Computed values

When interstitial H near the interface of amorphous Al2O3 on amorphous InGa3Zn2O8 (0.6 Å into the amorphous InGa3Zn2O8 from interface 1, bonded to 1 O at charge +1, bonded to 1 Zn at charge -1) is calculated with r²SCAN (remark: one site in one model; one charge is only metastable; the glass itself may hold the carrier; the same calculation in HSE06 missed its lab check), the defect level (+1/-1) above EV of a-InGa3Zn2O8 is 2.53 eV. We ran TASK on near-interface oxygen vacancy in a-HfO2/a-InGa3Zn2O8 (4.1 Å into the amorphous InGa3Zn2O8 from interface 1, at a site bonded to 1 Ga + 2 In) (remark: one site in one model; a metastable level in HSE06; the glass itself may hold the carrier; the same calculation in HSE06 missed its lab check) and found that its defect level (+1/0) above EV of a-InGa3Zn2O8 is 1.87 eV.